Simulation summary

WV2B6 (space group P6/mmm) by DFT (PBEsol) -> wavenumber of the lowest-lying optical phonon at the Brillouin zone centre (negative if imaginary) 139.6 1/cm, phonon-induced electrical resistivity parallel to the basal plane at 300 K 20.55 μΩ-cm, phonon-limited resistivity along the c axis at 300 K 15.02 μΩ-cm, EPC constant λ 0.770, electron MFP at 300 K 4.180 nm
SrBeSbH (space group P3m1), -1.5% uniaxial strain along [0001] by HSE06 hybrid DFT -> wavenumber of the lowest-lying optical phonon at the Brillouin zone centre (negative if imaginary) 125.2 1/cm
zirconium monogermanide (ZrGe) (space group Cmcm, no. 63), (001) in-plane biaxial strain of +3% by r2SCAN meta-GGA -> wavenumber of the lowest-lying optical phonon at the Brillouin zone centre (negative if imaginary) 89.02 1/cm
SnAl<sub>4</sub>Pt (space group P4/mmm, no. 123) by HSE06 hybrid DFT -> wavenumber of the lowest-lying optical phonon at the Brillouin zone centre (negative if imaginary) 80.59 1/cm